First-principles data

At the r²SCAN, from the optical spectrum level, Mg2Pt (Pnma) shows a ħω_p (Drude) of 6.37 eV.

According to r²SCAN, from the optical spectrum, the Na-Hg compound NaHg2 (P6/mmm, No. 191) has a ħω_p (Drude) of 6.49 eV.

According to r²SCAN+rVV10, from the optical spectrum, HfTiCF2 (P3m1, No. 156) has a ħω_p (Drude) of 3.78 eV.

According to r²SCAN, from the optical spectrum, LiPd2Sb (lithium palladium antimonide) (Fm-3m, No. 225) has a ħω_p (Drude) of 6.94 eV.

At the r²SCAN+rVV10, from the optical spectrum level, PdGaO2 (palladium gallium oxide) (R-3m, No. 166) (wavelength: 633, thickness: 10) shows a ħω_p (Drude) of 3.94 eV.

At the r²SCAN+rVV10, from the optical spectrum level, Lu2PBr2 (P-3m1, No. 164) shows a ħω_p (Drude) of 3.60 eV.

According to r²SCAN, from the optical spectrum, the Li-Pd-Sn compound Li2Pd2Sn (R-3m, No. 166) has a ħω_p (Drude) of 6.40 eV.

At the r²SCAN, from the optical spectrum level, Ta2Nb3 (Fmmm) shows a ħω_p (Drude) of 8.08 eV.

According to PBEsol, from the optical spectrum, the Sr-Mg-Cd compound Sr2MgCd2 (Immm, No. 71) (wavelength: 350, thickness: 10) has a ħω_p (Drude) of 4.41 eV.

According to r²SCAN+rVV10, from the optical spectrum, RbWO2F2 (P4/mmm) has a ħω_p (Drude) of 3.53 eV.

At the r²SCAN, from the optical spectrum level, Ni4P3S5 (R3, No. 146) shows a ħω_p (Drude) of 1.65 eV.

According to PBEsol, from the optical spectrum, Pt4Al5Si3 (platinum aluminum silicide) (P-43m, No. 215) (wavelength: 532, thickness: 10) has a ħω_p (Drude) of 5.63 eV.

According to r²SCAN, from the optical spectrum, KRh2P2 (potassium rhodium phosphide) (I4/mmm, No. 139) has a ħω_p (Drude) of 3.51 eV.

According to r²SCAN, from the optical spectrum, the Mg-Pt-Al compound MgPtAl (P4/nmm, No. 129) has a ħω_p (Drude) of 6.50 eV.

According to r²SCAN+rVV10, from the optical spectrum, Hf3TiN2Cl4 (P3m1) has a ħω_p (Drude) of 4.13 eV.

At the r²SCAN+rVV10, from the optical spectrum level, NaSb7Te2 (R-3m, No. 166) shows a ħω_p (Drude) of 1.55 eV.

According to r²SCAN, from the optical spectrum, Ca2NiSe (calcium nickel selenide) (Cmcm, No. 63) has a ħω_p (Drude) of 2.09 eV.

According to r²SCAN, from the optical spectrum, BaCu4As2 (barium copper arsenide) (R-3m, No. 166) has a ħω_p (Drude) of 2.90 eV.

At the r²SCAN, from the optical spectrum level, AcSbTe (P4/nmm, No. 129) shows a ħω_p (Drude) of 4.27 eV.

At the r²SCAN+rVV10, from the optical spectrum level, Y2Tl3O2 (I4/mmm) (wavelength: 633, thickness: 10) shows a ħω_p (Drude) of 5.43 eV.

According to r²SCAN, from the optical spectrum, Nb2In7C (niobium indium carbide) (P-3m1, No. 164) has a ħω_p (Drude) of 5.18 eV.

According to PBEsol, from the optical spectrum, KZr3C2O2 (P3m1) (wavelength: 633, thickness: 10) has a ħω_p (Drude) of 3.73 eV.

At the r²SCAN, from the optical spectrum level, Y4NiCu3Si4 (yttrium nickel copper silicide) (P-6m2, No. 187) shows a ħω_p (Drude) of 2.85 eV.

According to r²SCAN, from the optical spectrum, BaNb5O8 (barium niobium oxide) (P4/m, No. 83) has a ħω_p (Drude) of 2.32 eV.